First-principles data

Q: What does PBE+U give for CoVRhO4 (Imma)?
A: The lattice constant a is 6.028 Å, the lattice constant b is 6.156 Å and the lattice constant c is 8.451 Å.

Q: What does PBE give for Cu6SnSb (Pmm2)?
A: The lattice constant a is 4.333 Å, the lattice constant b is 5.575 Å, the lattice constant c is 4.920 Å, the density is 8.688 g/cm³, the mean distance to the nearest neighbour is 2.652 Å and the shortest distance from Cu to its first shell of neighbours is 2.609 Å.

Q: What does PBE give for Au2InSnSb2 (R3m)?
A: The lattice constant a is 4.909 Å, the lattice constant c is 22.66 Å, the density is 9.174 g/cm³, the mean distance to the nearest neighbour is 2.887 Å, the shortest distance from Sn to its first shell of neighbours is 2.864 Å and the longest distance from Sn to its first shell of neighbours is 3.444 Å.

Task: estimate the rev-vdW-DF2 result for Ta4WN4Cl4 (P3m1) (pressure: 4 GPa).
Answer: lattice constant a 3.096 Å, lattice constant c 25.03 Å, density 8.838 g/cm³, mean distance to the nearest neighbour 2.203 Å, shortest distance from Ta to its first shell of neighbours 1.962 Å and longest distance from Ta to its first shell of neighbours 2.029 Å

Task: estimate the PBEsol result for ordered Co2Sb0.75As0.25 (P4mm) (ferromagnetic).
Answer: lattice constant a 3.704 Å, lattice constant c 11.87 Å, density 9.298 g/cm³ and mean distance to the nearest neighbour 2.459 Å

Q: What does PBE give for LiNiAl2 (Fm-3m) (pressure: 2 GPa)?
A: The lattice constant a is 5.851 Å, the density is 3.966 g/cm³, the mean distance to the nearest neighbour is 2.534 Å, the shortest distance from Ni to its first shell of neighbours is 2.534 Å, the longest distance from Ni to its first shell of neighbours is 2.534 Å and the change in volume is -1.842 %.

Q: What does LDA give for AlB5N6 (Cm) (ε_biax = +2.4% in the (001) plane)?
A: The lattice constant a is 14.14 Å, the lattice constant b is 2.678 Å, the lattice constant c is 4.269 Å, the density is 3.392 g/cm³, the mean distance to the nearest neighbour is 1.577 Å and the shortest distance from B to its first shell of neighbours is 1.505 Å.

Task: estimate the PBE result for MnVN2 (R-3m) (under uniaxial strain of -2% in the [11-20] direction).
Answer: lattice constant a 2.890 Å, lattice constant c 14.52 Å, density 6.431 g/cm³, mean distance to the nearest neighbour 2.042 Å, shortest distance from V to its first shell of neighbours 2.054 Å and longest distance from V to its first shell of neighbours 2.073 Å